First-principles data

Calculations on RbLiU2S5 (I4/mcm) with r2SCAN yield a distance to the next valence band of its spin of 0.08 eV.
With r2SCAN+U, we obtain for K2Cu2NiF6 (C2/m) a distance to the next valence band of its spin of 0.00 eV.